Simulation summary

Cu5Sc (No. 216), substitutional Lu impurity at the Sc site (Lu_Sc), 1 out of 4 | r2SCAN+rVV10 | DOS within ~0.4 eV of E_F 0.489 states/eV per atom